First-principles data

Q: What does DFT (LDA) give for SrPb2SnO (P4/mmm)?
A: The G_VRH is 32.35 GPa, the Hill-averaged Young's modulus is 82.46 GPa, the C11 is 114.3 GPa, the C12 is 29.62 GPa, the C13 is 31.47 GPa and the C33 is 136.6 GPa.